{"compound": "tetragonal Sr2Ca2SbBiSe", "space_group": "I4mm", "system": "in the unit cell of Ba2Ca2SbBiSe", "method": "HSE06 hybrid DFT", "calculated bandgap energy [eV]": 1.14}